Calculated properties

A C atom (in C6H17HfN3; bonded to 3 H and N; one of 5 alike) of the adsorbed product of the step O-Hf(NMe2)3* + O → O-Hf(NMe2)2(NMeCH2)* + OH (earlier: Hf(NMe2)4 binds at O-H and loses NMe2 as HNMe2) on hydroxylated monoclinic HfO₂ (1̄11) facet with 2.3 terminal OH and 2.3 μ-OH groups per nm² (at a coverage of 0.76/nm²) was studied in PBEsol ΔSCF on r2SCAN+rVV10 geometries (remark: not checked against measurements; the product may have lower forms), where its core-level C 1s binding-energy shift relative to C bonded to 3 H and N in gaseous Hf(NMe2)4, a mean over 8 such atoms equals -0.29 eV.